Calculated properties

[r2SCAN meta-GGA] Au2HfAl (P63/mmc): absolute value of the nuclear quadrupole coupling constant of hafnium = 915 MHz, highest Hf NQR frequency = 196 MHz
[r2SCAN meta-GGA] YIrSbO (P4/nmm): absolute value of the nuclear quadrupole coupling constant of oxygen = 0.049 MHz, highest O NQR frequency = 0.015 MHz
[r2SCAN meta-GGA] Hf2Ni3IrSi4 (P-4m2): absolute value of the nuclear quadrupole coupling constant of iridium = 187 MHz, highest Ir NQR frequency = 93.4 MHz
[r2SCAN meta-GGA] HfIrPdGa (I-4m2): absolute value of the nuclear quadrupole coupling constant of iridium = 251 MHz, highest Ir NQR frequency = 125 MHz, EFG tensor eigenvalue Vzz for Pd = -0.49 ×10²¹ V/m², absolute value of the nuclear quadrupole coupling constant of palladium = 7.81 MHz, highest Pd NQR frequency = 2.34 MHz
[r2SCAN meta-GGA] Ba8IrAu2Zn (P2/m): absolute value of the nuclear quadrupole coupling constant of gold = 50.6 MHz, highest Au NQR frequency = 25.5 MHz, EFG asymmetry parameter η at the Zn site = 0.81
[r2SCAN meta-GGA] Hf2Ir (I4/mcm): absolute value of the nuclear quadrupole coupling constant of iridium = 243 MHz, highest Ir NQR frequency = 122 MHz
[r2SCAN meta-GGA] Y2NiIrGa4 (Amm2): absolute value of the nuclear quadrupole coupling constant of iridium = 151 MHz, highest Ir NQR frequency = 75.4 MHz
[r2SCAN meta-GGA] Ba5Pd2Au (I4/mcm): absolute value of the nuclear quadrupole coupling constant of gold = 214 MHz, highest Au NQR frequency = 107 MHz
[r2SCAN meta-GGA] TaNbRhIr (I-4m2): absolute value of the nuclear quadrupole coupling constant of iridium = 16.9 MHz, highest Ir NQR frequency = 8.47 MHz
[r2SCAN meta-GGA] GdAu3Al7 (R-3c): absolute value of the nuclear quadrupole coupling constant of gold = 81.7 MHz, highest Au NQR frequency = 45.7 MHz
[r2SCAN meta-GGA] Nb2CoPt (P4/mmm): absolute value of the nuclear quadrupole coupling constant of cobalt = 4.11 MHz, highest Co NQR frequency = 0.881 MHz, EFG tensor eigenvalue Vzz for Pt = -6.45 ×10²¹ V/m², EFG asymmetry parameter η at the Pt site = 0.00
[r²SCAN+rVV10] LaAuBi2 (P4/nmm): absolute value of the nuclear quadrupole coupling constant of gold = 49.4 MHz, highest Au NQR frequency = 24.7 MHz
[r2SCAN meta-GGA] ZrCuAuAl (P-6m2): absolute value of the nuclear quadrupole coupling constant of gold = 20.7 MHz, highest Au NQR frequency = 10.4 MHz
[r2SCAN meta-GGA] La3IrAu (Cmcm): absolute value of the nuclear quadrupole coupling constant of gold = 351 MHz, highest Au NQR frequency = 176 MHz
[r²SCAN+rVV10] C12H11Cl2HgNOS (P-1): absolute value of the nuclear quadrupole coupling constant of mercury = 476 MHz, highest Hg NQR frequency = 245 MHz
[r²SCAN+rVV10] TlAgHgCl5 (C2/c): absolute value of the nuclear quadrupole coupling constant of mercury = 210 MHz, highest Hg NQR frequency = 105 MHz
[r²SCAN+rVV10] TiIrTe4 (P2/m): absolute value of the nuclear quadrupole coupling constant of iridium = 260 MHz, highest Ir NQR frequency = 130 MHz
[r2SCAN meta-GGA] CrRh5Ir2 (I4/mmm): absolute value of the nuclear quadrupole coupling constant of iridium = 31.3 MHz, highest Ir NQR frequency = 15.7 MHz
[r2SCAN meta-GGA] MnAuZn4 (P6/mmm): absolute value of the nuclear quadrupole coupling constant of gold = 136 MHz, highest Au NQR frequency = 67.8 MHz
[r2SCAN meta-GGA] ScIrGa4Al (P4/mmm): absolute value of the nuclear quadrupole coupling constant of iridium = 108 MHz, highest Ir NQR frequency = 54.0 MHz
[r2SCAN meta-GGA] Li3Ca2IrO6 (C2/m): absolute value of the nuclear quadrupole coupling constant of iridium = 390 MHz, highest Ir NQR frequency = 197 MHz
[r2SCAN meta-GGA] Sc2HfPt2 (P4/mbm): absolute value of the nuclear quadrupole coupling constant of hafnium = 1888 MHz, highest Hf NQR frequency = 405 MHz, EFG tensor eigenvalue Vzz for Pt = -16.7 ×10²¹ V/m², EFG asymmetry parameter η at the Pt site = 0.35
[r²SCAN+rVV10] La3Au3Sb4 (I-43d): absolute value of the nuclear quadrupole coupling constant of gold = 35.0 MHz, highest Au NQR frequency = 17.5 MHz
[r2SCAN meta-GGA] MgIrAsO6 (P-31c): absolute value of the nuclear quadrupole coupling constant of iridium = 119 MHz, highest Ir NQR frequency = 59.3 MHz
[r2SCAN meta-GGA] VIrSi (P-6m2): absolute value of the nuclear quadrupole coupling constant of iridium = 262 MHz, highest Ir NQR frequency = 131 MHz
[r²SCAN+rVV10] Cs4HgCl6 (P4/mnc): absolute value of the nuclear quadrupole coupling constant of mercury = 395 MHz, highest Hg NQR frequency = 197 MHz
[r²SCAN+rVV10] CsAuO (I4/mmm): absolute value of the nuclear quadrupole coupling constant of gold = 602 MHz, highest Au NQR frequency = 302 MHz
[r2SCAN meta-GGA] CaAuZn2Si (I4mm): absolute value of the nuclear quadrupole coupling constant of gold = 273 MHz, highest Au NQR frequency = 137 MHz
[r2SCAN meta-GGA] SrIr3B2 (P6/mmm): absolute value of the nuclear quadrupole coupling constant of iridium = 163 MHz, highest Ir NQR frequency = 83.0 MHz, EFG tensor eigenvalue Vzz for B = 0.23 ×10²¹ V/m², absolute value of the nuclear quadrupole coupling constant of boron = 0.230 MHz, highest B NQR frequency = 0.115 MHz
[r²SCAN+U] NiAu2GaO4 (P-3m1): absolute value of the nuclear quadrupole coupling constant of gold = 236 MHz, highest Au NQR frequency = 118 MHz
[r²SCAN+rVV10] SrIrSb (C2/m): absolute value of the nuclear quadrupole coupling constant of iridium = 552 MHz, highest Ir NQR frequency = 294 MHz
[r2SCAN meta-GGA] ScAuAl (Pnma): absolute value of the nuclear quadrupole coupling constant of gold = 209 MHz, highest Au NQR frequency = 106 MHz